Crystal; Case; Functional; Remark; Result
clean Ru(0001) single-crystal surface; ordered monolayer of the carboxylic acid C7HF5O2 (R-COOH → RCOO* + ½ H2, R = pentafluorophenyl), molecules packed at 3.17 per nm², 2 to a cell; BEEF-vdW on rev-vdW-DF2 geometries; not checked against measurements; "average reaction energy per adsorbate (uncoated surface and gas as reference, negative = favourable) -1.47 eV; bare-substrate work function 5.24 eV"
gaseous TiCl3(OiPr); name: trichloro(isopropoxo)titanium; G0W0@ωB97X-D3(BJ)//ωB97X-D3(BJ); not checked against measurements; "binding energy of occupied level 1 counted down from the HOMO, degenerate levels counted once 11.3 eV; binding energy of occupied level 2 counted down from the HOMO, degenerate levels counted once 11.3 eV; binding energy of occupied level 3 counted down from the HOMO, degenerate levels counted once 12.2 eV; binding energy of occupied level 4 counted down from the HOMO, degenerate levels counted once 12.3 eV; binding energy of occupied level 5 counted down from the HOMO, degenerate levels counted once 12.6 eV; binding energy of occupied level 6 counted down from the HOMO, degenerate levels counted once 12.6 eV"
cubic In2O3; Mg_In-Si_In associate, charge 0, C1 symmetry, local vibrational mode: the highest of 6 found about its light atoms, mainly a stretch of O-Si; r2SCAN; "the structure may be metastable in r2SCAN; further local modes may be missing"; "KE(defect Si)/KE(mode) 0.47; fractional contribution to the kinetic energy of the mode from one oxygen atom located 1.67 Å from the defect silicon 0.34; fractional contribution to the kinetic energy of the mode from one oxygen atom located 1.69 Å from the defect silicon 0.07; fractional contribution to the kinetic energy of the mode from one oxygen atom located 1.70 Å from the defect silicon 0.04; vibration angle of the defect's Si atom from a ⟨111⟩ direction 13 °"
amorphous Ga-Zn oxide (Ga:Zn = 1:1); O atom (bonded to 3 Ga at 1.85 to 1.92 Å), defect-free, quenched sample 6; LAK on r2SCAN geometries; "such values missed their lab check; a learned potential made the glass"; ¹⁷O C_Q 5.32 MHz
gaseous Ga(OEt)2; name: diethoxogallium; G0W0@ωB97X-D3(BJ)//ωB97X-D3(BJ); not checked against measurements; "binding energy of occupied level 7 counted down from the HOMO, degenerate levels counted once 11.8 eV; binding energy of occupied level 8 counted down from the HOMO, degenerate levels counted once 13.3 eV; binding energy of occupied level 9 counted down from the HOMO, degenerate levels counted once 13.6 eV; binding energy of occupied level 10 counted down from the HOMO, degenerate levels counted once 14.1 eV; binding energy of occupied level 11 counted down from the HOMO, degenerate levels counted once 14.6 eV; binding energy of occupied level 12 counted down from the HOMO, degenerate levels counted once 15.3 eV"
Ga-Zn-O in the amorphous phase (Ga:Zn at. ratio 1:2); O atom (bonded to 1 Ga and 2 Zn at 1.80 to 1.92 Å), pristine structure from quench run 3; LAK on r2SCAN geometries; "such values missed their lab check; a learned potential made the glass"; ¹⁷O C_Q 4.25 MHz
w-AlN; Co_Al defect, charge +1, spin 5/2, about C3v symmetry, nucleus: N with 4 Al at 1.89 Å, 4.74 Å from the atom with the most spin, mean of 9 alike; r2SCAN on HSE06 geometries; in a test radical the isotropic part was over 25% off the all-electron value; "a_iso(¹⁴N) 0.38 MHz; ¹⁴N anisotropic hyperfine constant b (A∥ = a + 2b) 0.21 MHz"
amorphous Hf0.5Zr0.5O2 on amorphous SiO2; "O atom (bonded to 2 Hf at 1.91 to 1.98 Å with an angle of 119°; 2.3 Å from the defect's centre; 0.2 Å into the amorphous SiO2 from the interface) at interstitial H (charge -1; 2.5 Å into the amorphous SiO2 from the interface) in a stack"; PBEsol ΔSCF on HSE06 geometries; "atoms' shifts narrowly missed their lab check; one small model of the interface"; "O 1s BE shift vs. the same atom without the defect -1.83 eV; initial-state part of the defect-induced O 1s BE shift (same atom, with vs. without the defect) -1.29 eV; final-state relaxation contribution to the O 1s BE shift vs. the same atom with no defect -0.54 eV"